DFT results

InAlO2Cl2 (space group Pmm2, orthorhombic) by r2SCAN+D3(BJ) (remark: without LO-TO splitting) => highest-frequency Γ mode without LO–TO splitting 744 cm-1
GaInS2Se (space group Cm, monoclinic), +0.75% (001) biaxial strain by MACE-MPA-0 (machine-learned potential) (remark: without LO-TO splitting) => highest-frequency Γ mode without LO–TO splitting 307 cm-1
In2Pt (space group Fm-3m, cubic), -2.4% (111) biaxial strain by hybrid DFT (HSE06) (remark: without LO-TO splitting) => highest-frequency Γ mode without LO–TO splitting 149 cm-1
Ti5TaAu2 (space group P-4m2) by DFT-PBEsol (remark: without LO-TO splitting) => highest-frequency Γ mode without LO–TO splitting 333 cm-1
Al4PAs2Sb (space group I-42m, tetragonal), +3% strain applied along the [100] axis by PET-OMat-S (machine-learned potential) (remark: without LO-TO splitting) => highest-frequency Γ mode without LO–TO splitting 388 cm-1
ZnInNO (space group Pmc21) by DFT (r2SCAN) (remark: without LO-TO splitting) => highest-frequency Γ mode without LO–TO splitting 579 cm-1
AuAg2Pt3Ca3Sr3 (space group C2, monoclinic), +2.4% (100) biaxial strain by PET-OMat-S (machine-learned potential) (remark: without LO-TO splitting) => highest-frequency Γ mode without LO–TO splitting 167 cm-1
hcp In (space group P63/mmc), started as Cmcm by DFT-PBEsol (remark: without LO-TO splitting) => highest-frequency Γ mode without LO–TO splitting 122 cm-1
MnCd4SeTe4 (space group R3m, rhombohedral) by PET-OMat-S (machine-learned potential) (remark: not the ground state; without LO-TO splitting) => highest-frequency Γ mode without LO–TO splitting 190 cm-1
GaAg3 (space group Pm-3m, cubic), +1.6% (111) biaxial strain by DFT-PBEsol (remark: without LO-TO splitting) => highest-frequency Γ mode without LO–TO splitting 169 cm-1
Al2Zr (space group P6/mmm, hexagonal), -3% strain applied along the [1-100] axis by PET-MAD-S 1.6 (machine-learned potential) (remark: without LO-TO splitting) => highest-frequency Γ mode without LO–TO splitting 434 cm-1
Be4SeTe3 (space group P-4m2), at 2 GPa by DFT-PBEsol (remark: without LO-TO splitting) => highest-frequency Γ mode without LO–TO splitting 573 cm-1